Calculated properties

[r²SCAN] LaMg4Pd2 (space group #136): atomic volume = 21.4 A^3/atom
[r²SCAN] SmNiSi2 (space group #63): ΔHf = -0.88 eV per atom
[r²SCAN+rVV10] Tb6RhBr10 (space group #2): Tb 5d orbital occupancy per atom = 1.8, VBM-referenced center of mass of the occupied Tb 5d partial DOS = -3.37 eV, Rh 4d orbital occupancy per atom = 8.1, VBM-referenced center of mass of the occupied Rh 4d partial DOS = -3.22 eV, Br 4p orbital occupancy per atom = 5.4, VBM-referenced center of mass of the occupied Br 4p partial DOS = -5.27 eV
[r²SCAN+rVV10 shifted to the HSE06 gap] CsMnPuS3 (space group #63): refractive index along the a axis at 589 nm = 2.49, nb(589 nm) = 2.10, index of refraction for c-polarized light (589 nm) = 2.54
[r²SCAN+rVV10] C8H20Br2CoO6 (space group P-1): elastic tensor component C11 = 27.9 GPa, elastic tensor component C12 = 14.3 GPa, elastic tensor component C13 = 8.9 GPa, elastic tensor component C22 = 41.2 GPa, elastic tensor component C23 = 8.2 GPa, elastic tensor component C33 = 22.8 GPa
[r²SCAN+rVV10] Tl3Nd2DyTe6 (space group #12): nearest-neighbour Dy–Te distance = 3.09 angstrom, nearest-neighbour Nd–Te distance = 3.17 angstrom, nearest-neighbour Tl–Te distance = 3.42 angstrom
[r²SCAN+rVV10 shifted to the HSE06 gap] Ca4PI5 (space group #12): refractive index n for 589 nm light polarised normal to (001) = 2.19, refractive index along the a axis at 589 nm = 2.21, nb(589 nm) = 2.22
[r²SCAN + spin-orbit coupling] Fe4Ir2GaSi (space group #115): anisotropy constant K = 1.31 MJ/m³, magneto-crystalline anisotropy energy E_MCA = 0.21 meV per magnetic atom, μ₀H_K = 2.6 T, magnetic hardness parameter = 1.01, theoretical limit of the magnetic energy product (BH)_max = 321 kJ/m³, magnetization due to electron spin = 1.27 T